Simulation summary

6-layer AbACaCAbABcBCaCAbA WS2, sites lettered from the bottom, anions in capitals / r²SCAN+rVV10 / perpendicular separation of neighbouring atomic planes across the gap between layers 1 and 2 from the bottom: 3.132 angstrom / perpendicular separation of neighbouring atomic planes across the gap between layers 2 and 3 from the bottom: 3.121 angstrom / perpendicular separation of neighbouring atomic planes across the gap between layers 3 and 4 from the bottom: 3.118 angstrom / perpendicular separation of neighbouring atomic planes across the gap between layers 4 and 5 from the bottom: 3.120 angstrom / perpendicular separation of neighbouring atomic planes across the gap between layers 5 and 6 from the bottom: 3.132 angstrom